{"formula": "Mn GB diffusion in bcc Mo (along the Σ3(111)[1-10] STGB)", "xc": "RPBE", "remark": "the same calculation in r2SCAN missed its lab check", "energy penalty for substitutional occupancy by Mn relative to its most stable state there [eV]": 0.00, "relative energy of the substitutional Mn–vacancy pair on Mo sites, referenced to the most stable Mn state there [eV]": 0.82, "ΔE of the Mn interstitial or interstitialcy vs. the most stable Mn configuration there [eV]": 0.07}